Calculated properties

Task: estimate the rev-vdW-DF2 result for the reaction Sc(Me-amd)Cp2* → Sc(cyclo[CCHCHCHCH])(Me-amd)(Cp)* + H* on Al/Sc-terminated Al3Sc(111) precovered with 3.4 C2H5 per nm² (2.03 nm² cell, Me-amd: N,N'-dimethylacetamidinate) (remark: this method missed its lab check on clean surfaces' barriers).
Answer: forward activation barrier from the adsorbed reactant 1.39 eV and apparent activation energy relative to the gas-phase reactant 0.57 eV

Q: What does HSE06 ΔSCF on r2SCAN geometries give for the nearest metal to an H on metal at an O vacancy holding one H (charge -1; with two electrons trapped on metals) in a-InGaZnO4 (remark: not checked against measurements; a learned potential made the glass; without the cell's charged background, about 0.2 eV higher per unit of positive charge; most sites may ionize in a larger cell; some sites aren't minima in HSE06; some sites include a lasting rearrangement of the glass; most sites are probably less stable than at charge +1)?
A: The Ga 2p ⟨ΔE_b⟩ over 24 Ga sites (zero at the mean Ga binding energy of the film without defects) is -0.21 eV, the ΔE_B(Ga 2p) relative to the Ga average in the defect-free film (minimum of 24 Ga sites) is -0.67 eV, the Ga 2p core-level shift (CLS) from the mean Ga 2p BE of the defect-free film, maximum across the 24 sites that are Ga is 0.20 eV, the Ga 2p core-level shift (CLS) from the mean Ga 2p binding energy of the defect-free film, averaged over the 13 sites with 3 O and 1 H nearest neighbours is -0.18 eV and the Ga 2p core-level shift (CLS) from the mean Ga 2p binding energy of the defect-free film, averaged over the 10 sites with 4 O and 1 H nearest neighbours is -0.24 eV.

Task: estimate the HSE06 ΔSCF on r2SCAN+rVV10 geometries result for a C atom (bonded to 2 F, and to O and Hf of the surface) of intact adsorbed CF2 on am-HfO2 with a surface OH concentration of 6.7 per nm² (adsorbed at an areal density of 0.84/nm²) (remark: its lab check passed, but had no case like this; one small patch, and a learned potential made the glass; partly dissociated, with a bond stretched by over 18%; at best metastable, as a reacted form is lower; a bond of the surface opens).
Answer: E_B(C 1s) (adsorbate-free surface E_vac = 0, calibrated to one experimental line) 293.29 eV

Q: What does r2SCAN with half a core hole give for an O atom (neighbours Ga at 1.91 Å (which has 4 O), Ga at 1.97 Å (4 O), Ga at 2.09 Å (5 O), Zn at 2.25 Å (4 O); 2.0 Å from the defect) at an O vacancy (charge +2; the missing O was bonded to 2 Ga and 1 Zn; nearest metals Zn at 1.9 Å, Ga at 1.9 Å, Ga at 3.0 Å, Zn at 3.3 Å and Ga at 3.5 Å) in amorphous Ga-Zn oxide (Ga:Zn = 2:1) (remark: such values missed their lab check; a learned potential made the glass)?
A: The O K-edge onset energy relative to that of the same atom in the defect-free cell is -0.92 eV and the O K-edge absorption centroid shift relative to the same atom without the defect is -0.75 eV.

Task: estimate the DFT (r2SCAN) result for an O atom (bonded to 3 In; 3.91 Å from the defect) at an O vacancy holding one H (charge -1; as H on metal; the missing O was bonded to 3 In and 1 Ga; nearest metals In at 1.8 Å, Ga at 1.9 Å, In at 2.4 Å, In at 2.8 Å and In at 3.4 Å) in a-In–Ga–Zn–O with cation ratio In:Ga:Zn = 10:1:1 (remark: such values missed their lab check; a learned potential made the glass; it may ionize in a larger cell; metals trap two of the electrons, and in HSE06 such forms are almost never as stable as charge +1).
Answer: ¹⁷O C_Q 5.31 MHz and electric field gradient asymmetry parameter 0.40

Task: estimate the LAK with a full core hole on r2SCAN geometries result for an O atom (neighbours Ga at 1.86 Å (which has 4 O), Ga at 1.88 Å (4 O), Zn at 2.04 Å (4 O); 3.5 Å from the defect) at an O vacancy (charge 0; the missing O was bonded to 2 Ga and 1 Zn; nearest metals Ga at 1.2 Å, Ga at 1.7 Å, Zn at 2.7 Å, Ga at 3.1 Å and Zn at 3.3 Å) in a-GaZnO (Ga:Zn = 1:1) (1 eV smearing, energy calibration from the experimental ZnO peak position) (remark: not checked against measurements; a learned potential made the glass).
Answer: cross section at the 1st of 2 maxima in the O K-edge NEXAFS spectrum 1.28 Mb and σ_peak (O K-edge, 2nd of 2 peaks) 0.47 Mb

Task: estimate the HSE06//r2SCAN+rVV10 result for GaAs(110) slab, initially bare, with O surface coverage of 8.9 atoms per square nanometre (1.35 nm² surface cell) (remark: a rebuilt layer, which a real surface needn't reach; r2SCAN+rVV10 missed its lab check on level shifts).
Answer: change in vacuum level on surface modification, aligned to the potential in the slab interior 0.14 eV

Q: What does HSE06 on r2SCAN geometries give for an O atom (bonded to 3 In; to 4 In without the defect; 3.24 Å from the defect) at an O vacancy with one H 3.5 Å away (charge -1; as H on metal; the missing O was bonded to 2 In and 1 Ga; the metals nearest to the vacant site are In at 1.7 Å, In at 1.8 Å, In at 2.1 Å, In at 3.0 Å and In at 3.6 Å) in a-In–Ga–Zn–O with cation ratio In:Ga:Zn = 4:1:1 (remark: such values missed their lab check; a learned potential made the glass; it may ionize in a larger cell; metals trap two of the electrons, and in HSE06 such forms are almost never as stable as charge +1)?
A: The ¹⁷O C_Q is 4.68 MHz.

Task: estimate the LAK with a full core hole on r2SCAN geometries result for a hydroxyl's O at interstitial H (charge +1) in a-InGaO (In:Ga = 1:5) (remark: such values missed their lab check; a learned potential made the glass; some sites include a lasting rearrangement of the glass).
Answer: mean O K-edge onset energy of the 9 sites coordinated by 1 In and 1 Ga (at a cross section of 0.25 Mb, 1 eV broadening, aligned to the experimental ZnO peak) 533.75 eV, mean O K-edge onset energy of the 4 sites coordinated by 1 In and 2 Ga (at a cross section of 0.25 Mb, 1 eV broadening, aligned to the experimental ZnO peak) 533.91 eV, normalized first moment of the O K-edge absorption spectrum over 528–548 eV (1 eV broadening, calibrated to the measured ZnO peak, 32-site average) 539.66 eV, lowest O K-edge XAS centroid among 32 sites (528–548 eV window, 1 eV broadening, aligned to the experimental peak of ZnO) 539.08 eV, O K-edge absorption centroid (528–548 eV, 1 eV broadening, calibrated to the measured ZnO peak, maximum over 32 sites) 539.96 eV and site-to-site scatter of the normalized first moment of the O K-edge absorption spectrum (1σ, 32 sites) 0.18 eV

Task: estimate the transition-state theory on PBEsol result for a lone Zr adatom at a step of Ta(110) whose edge runs along a close-packed row (remark: the same calculation in r2SCAN+rVV10 missed its lab check on barriers).
Answer: edge-diffusion jump rate per path along the base of the step at 25 °C 1.3e+07 s⁻¹, edge-diffusion jump rate per path along the base of the step at 100 °C 1.4e+08 s⁻¹, edge-diffusion jump rate per path along the base of the step at 250 °C 2.3e+09 s⁻¹ and edge-diffusion jump rate per path along the base of the step at 400 °C 1e+10 s⁻¹

Task: estimate the HSE06 on r2SCAN geometries result for an In atom (bonded to 5 O; to 6 O without the defect; 2.50 Å from the defect) at an O vacancy (charge 0; the missing O was bonded to 1 In and 3 Zn; nearest metals Zn at 1.7 Å, Zn at 1.7 Å, Zn at 1.7 Å, In at 2.5 Å and In at 3.4 Å) in a-InZnO (In:Zn = 1:5) (remark: such values missed their lab check, which had only other elements; a learned potential made the glass).
Answer: ¹¹⁵In NQCC (C_Q) -206 MHz

Task: estimate the hybrid DFT (HSE06) result for the N–N complex (NO–NO) in zircon-type hafnium silicate (ground-state structure at each charge state q) (remark: not checked against measurements).
Answer: P_min (q = 0), lowest principal value of the elastic dipole tensor P_ij (P > 0 for expansion) -4.7 eV, intermediate eigenvalue of the elastic dipole tensor in charge state 0 (positive for lattice expansion) 4.9 eV and largest principal value of the elastic dipole tensor in charge state 0 (positive for lattice expansion) 9.9 eV

Task: estimate the r2SCAN+rVV10 result for La-doped polar orthorhombic Hf0.25Zr0.75O2 (Pca2₁) with La on 12.5% of cation sites and charge-compensating vacancies on 3.12% of O sites (cell and ions relaxed to zero stress, single Zr21Hf7La4O62 SQS cell, single-domain state, 1 along the long axis, 3 along P measured from the fluorite phase) (remark: not checked against measurements; the polar phase is strongly distorted).
Answer: piezoelectric tensor element e33 -0.56 C/m2, piezoelectric tensor element e31 -0.20 C/m2, piezoelectric tensor element e32 -0.72 C/m2, piezoelectric tensor element e15 0.12 C/m2 and piezoelectric tensor element e24 0.62 C/m2

Task: estimate the RPBE//rev-vdW-DF2 result for SiH4* + F* → SiH3* + HF* on Ir(211) predosed to 12.8 F per nm² (surface cell area 1.09 nm²) (remark: not checked against measurements; the layer rearranges into a higher form than its reference, and a lower one may exist; a pose with a barely broken bond is lower; an adsorbed state may be short-lived; it may split as it lands; the products may have a lower form, or attract).
Answer: surface reaction energy ΔE, each adsorbate in its own cell -0.86 eV

Task: estimate the DFT (r2SCAN) result for a Ga atom (with a share of the trapped electrons; neighbours O at 1.88, 2.00, 2.08 and 2.13 Å; nearest metal In at 2.86 Å; 1.88 Å from the defect) at an O vacancy holding one H (charge -1; as H on metal; the missing O was bonded to 2 In and 1 Ga; nearest metals In at 1.9 Å, Ga at 1.9 Å, In at 2.4 Å, Zn at 2.6 Å and Zn at 3.3 Å) in a-In–Ga–Zn–O with cation ratio In:Ga:Zn = 2:1:3 (remark: a learned potential made the glass; it may ionize in a larger cell; metals trap two of the electrons, and in HSE06 such forms are almost never as stable as charge +1).
Answer: change in atomic-sphere s occupancy Δn_s (same atom, with the defect minus without) 0.10

Q: What does r2SCAN ΔSCF on r2SCAN+rVV10 geometries give for a C atom (bonded to H and 2 C, and to Cu of the surface; one of 3 alike) of intact adsorbed (1,3-cyclohexadiene)(methylcyclopentadienyl)iridium on bare Cu(111) (coverage 0.67 per nm²) (remark: its lab check passed, but had no case like this; partly dissociated, with a bond stretched by over 18%)?
A: The E_B(C 1s) (E_F = 0, calibrated to one experimental line) is 283.91 eV.

Task: estimate the hybrid DFT (HSE06) result for Tb-doped polar orthorhombic ZrO2 (Pca2₁) with Tb on 12.5% of cation sites and charge-compensating vacancies on 3.12% of O sites (cell and ions relaxed to zero stress, single Zr28Tb4O62 SQS cell, single-domain state, 1 along the long axis, 3 along P measured from the fluorite phase) (remark: not checked against measurements; a more distorted form of the stress-free polar phase is lower).
Answer: elastic tensor component C11 322 GPa, elastic tensor component C22 368 GPa, elastic tensor component C33 382 GPa, elastic tensor component C23 132 GPa, elastic tensor component C13 106 GPa and elastic tensor component C12 131 GPa

Q: What does r2SCAN+rVV10 give for a bilayer of H-MoSeTe (Se-Mo-Te from the bottom) with its upper layer shifted 7/12 of the cell's long diagonal from AbA AbA stacking (sites lettered from the bottom, anions in capitals, AbA BcB is at 1/3) (remark: not checked against measurements)?
A: The energy measured from that of the AbA BcB registry is 15.40 meV per unit cell, the interlayer spacing d (between the facing atomic planes) is 3.483 Å and the electrostatic potential difference (vacuum above minus vacuum below) is 1461.9 mV.

Q: What does DFT (r2SCAN) give for an O atom (bonded to 1 In and 2 Ga; 3.21 Å from the defect) at an O vacancy (charge +2; the missing O was bonded to 2 Ga and 1 Zn; nearest metals Ga at 2.0 Å, Zn at 2.1 Å, Zn at 2.7 Å, Ga at 3.2 Å and Ga at 3.2 Å) in a-In–Ga–Zn–O with cation ratio In:Ga:Zn = 2:3:1 (remark: not checked against measurements; a learned potential made the glass; includes a lasting rearrangement of the glass; without the cell's charged background, about 0.2 eV higher per unit of positive charge; with the core hole its sign may differ)?
A: The O 1s binding energy shift in the initial-state approximation, relative to the O mean in the pristine film is 0.44 eV and the initial-state contribution to the O 1s binding energy shift, referenced to the same atom with no defect present is 0.24 eV.

Q: What does r2SCAN+rVV10//rev-vdW-DF2 give for surface decomposition of SiHI3* to SiI3* + H* on the Si termination of Mo5Si3(110) (remark: the same calculation in rev-vdW-DF2 missed its lab check; it probably has a faster way to split; DFT didn't follow the whole path)?
A: The forward activation barrier from the adsorbed reactant is 0.43 eV and the apparent activation energy relative to the gas-phase reactant is -0.47 eV.

Task: estimate the PBE0-D3(BJ)/SMD//B3LYP-D4 result for the aqueous cleavage of the Ge-O bond of GeF3-OSi(OH)3 (a cluster model of a silicate of Ge) by acid hydrolysis with H3O⁺ (3 further explicit waters, etchant at 1 mol/L, associative path) (remark: this method missed its lab check; in ωB97M-V/SMD it lies below a neighboring minimum, so is no barrier from that side).
Answer: free energy of the H-transfer transition state TS3 relative to the isolated reactants at 25 °C -2.0 kJ/mol

Q: What does binary-encounter-Bethe (BEB) theory on G0W0 levels//ωB97X-D3(BJ) give for gaseous AsHMe2 (name: dimethylarsine) (remark: this method missed its lab check)?
A: The maximum total electron-impact ionization cross section is 11.2 Å².

Task: estimate the transition-state theory on RPBE result for a single Ni adatom at a close-packed step on Ni(100) (remark: the same calculation in r2SCAN+rVV10 missed its lab check on barriers).
Answer: edge-diffusion jump rate per path along the base of the step at 25 °C 690000 s⁻¹, edge-diffusion jump rate per path along the base of the step at 100 °C 1.6e+07 s⁻¹, edge-diffusion jump rate per path along the base of the step at 250 °C 5.9e+08 s⁻¹ and edge-diffusion jump rate per path along the base of the step at 400 °C 4.3e+09 s⁻¹

Task: estimate the DFT (r2SCAN) result for an O atom (bonded to 3 Ga at 1.89 to 2.14 Å) in amorphous Ga2O3 (defect-free, quenched sample 5) (remark: such values missed their lab check; a learned potential made the glass).
Answer: ¹⁷O C_Q 4.86 MHz and electric field gradient asymmetry parameter 0.85

Task: estimate the DFT (PBEsol) result for a lone Co adatom at a step of Nb(110) whose edge runs along a close-packed row (remark: functionals disagree on its spin).
Answer: relative energy of the lower-edge step site (terrace = 0) -0.685 eV

Q: What does RPBE//rev-vdW-DF2 give for the step Ta(CH2)* → Ta* + CH2* on the N-terminated ε-TaN(10-11) face (remark: this method puts whole depositions too far uphill)?
A: The surface reaction energy ΔE, each adsorbate in its own cell is 0.44 eV.

Q: What does r2SCAN on r2SCAN+rVV10 geometries give for 2H-MoTe2 (P63/mmc) with V on 3.12% of the Mo sites (4.1×10²⁰ cm⁻³) (bulk layered crystal, periodic array of neutral dopants, at the undoped r2SCAN+rVV10 lattice, no spin-orbit coupling) (remark: the same calculation in HSE06 missed its lab check)?
A: The computed ΔE_g (undoped host, same hole density, jellium background) is 0.004 eV.

Q: What does transition-state theory on rev-vdW-DF2//r2SCAN+rVV10 give for the reaction Ga(C2H5)3(g) → Ga(C2H5)2* + C2H5* (dissociative adsorption; Ga(C2H5)2 goes to the N atom and C2H5 to the In atom) at two bonded surface atoms (bare In and bare N) on clean InN (10-10) (1.61 nm² surface cell) (remark: r2SCAN+rVV10 missed its lab check on barriers)?
A: The common logarithm of the rate constant in s⁻¹ for the adsorbed reactant to cross the barrier at 400 °C is 11.8, the common logarithm of the rate constant in s⁻¹ for the adsorbed reactant to cross the barrier at 550 °C is 11.9 and the common logarithm of the rate constant in s⁻¹ for the adsorbed reactant to cross the barrier at 700 °C is 12.0.

Q: What does scalar-relativistic MP2 give for the isolated neutral Tc–Re diatomic system (lowest potential curve found, separated-atom asymptote set to zero) (remark: not checked against measurements; lacks spin-orbit coupling, which matters here; far from CCSD(T), as second order isn't enough)?
A: The V(r = 1.5 Å) is 9.726 eV, the V(r = 1.8 Å) is -5.081 eV and the V(r = 2 Å) is -8.159 eV.

Q: What does r2SCAN+rVV10 give for HCl-covered tetragonal SrTiO3(001), SrO-terminated, at 2.5 HCl per nm², starting from the bare surface (1.21 nm² surface cell) (remark: from a provisional projection)?
A: The mean H-O ICOHP for added H bonded to 1 O is -9.33 eV and the ⟨ICOBI⟩(H–O), added H, CN_O = 1 is 0.72.

Q: What does r2SCAN ΔSCF on r2SCAN+rVV10 geometries give for an O atom (bonded to C, and to Zr of the surface) of intact adsorbed tricarbonyl(1,3-cyclohexadiene)ruthenium on (-111)-oriented monoclinic ZrO2 after surface hydroxylation (4.5 × 10¹⁴ OH/cm² in bridging sites) (adsorbed at an areal density of 0.75/nm²) (remark: not checked against measurements)?
A: The core-level O 1s binding-energy shift (relative to O bonded to C in gaseous Ru(chd)(CO)3) is -0.50 eV, the initial-state part of the O 1s shift (relative to O bonded to C in gaseous Ru(chd)(CO)3) is 0.56 eV and the final-state (screening) part of the O 1s shift (relative to O bonded to C in gaseous Ru(chd)(CO)3) is -1.06 eV.

Task: estimate the optB86b-vdW on r2SCAN geometries result for Y diffusion by exchange with a vacancy in ruthenium monosilicide (RuSi) in Pm-3m, No. 221 (substitutional on the Ru site, paired with V_Ru) (remark: not checked against measurements; may not be converged with the cell's size; the host rearranges differently round the pair and the lone vacancy).
Answer: vacancy–solute binding energy, positive for attraction 0.49 eV